1. MoP4 (molybdenum phosphide) (C2/c, #15), (001)-oriented surface, 10.8 Å thick film: DFT-PBE (remark: doubtful: it includes the strain energy of another functional's geometry) surface energy γ 1.01 J/m²
2. epsilon-Cu3Sn (Pmmn, #59), (100)-oriented surface, 4.3 Å thick film: PBEsol+D3(BJ) work function 4.60 eV
3. YF3 (yttrium fluoride) (Pm-3m, #221), tin at the yttrium position (Sn_Y), 1 of 8 replaced: LAK total magnetization of the cell 1 μ_B, maximum local spin moment 0.457 μ_B
4. In2CS (P3m1, #156), (11-20)-oriented surface, 7.6 Å thick film: DFT-PBE ionization potential 4.80 eV